Computed values

Crystal  System  Theory  Remark  ΔE_B(Si 2p) relative to the perfect crystal (initial state, mean of 3 atoms 2.4 Å from the defect centre) [eV]  ΔE_B(Si 2p) relative to the perfect crystal (initial state, mean of 3 atoms 3.3 Å from the defect centre) [eV]  ΔE_B(Si 2p) relative to the perfect crystal (initial state, mean of 5 atoms 3.7 Å from the defect centre) [eV]  ΔE_B(Si 2p) relative to the perfect crystal (initial state, mean of 3 atoms 4.5 Å from the defect centre) [eV]  ΔE_B(Si 2p) relative to the perfect crystal (initial state, mean of 2 atoms 5.3 Å from the defect centre) [eV]
diamond cubic Si  complex of a substitutional Ge atom and a substitutional N atom, charge -1  r²SCAN  such values missed their lab check; one k-point can split like atoms by about 0.3 eV; the frozen core may make Si's shifts 10 to 20% too large  0.59  -0.48  -0.10  -0.35  -0.37